Calculated properties

* Al2O3 film on (0001)-oriented 4H-SiC, Si atom (bonded to 4 C at 1.88 to 1.89 Å; 5.8 Å into the 4H-SiC from the interface at the Si face (0001) of 4H-SiC) in a stack: DFT-HSE06 (remark: one small model of the interface) q_IAO(Si) in the ground state 1.07 e
* wurtzite GaN (P63mc), vacancy of Ga next to a vacancy of N, net spin 1 μB at charge +3 and 2 μB at charge +2: HISS (remark: the spin is unsure; may be a broken-symmetry spin state; this method missed its lab check) (3+/2+) level relative to the valence band maximum 0.63 eV, (3+/2+) level's depth below the conduction band minimum 3.43 eV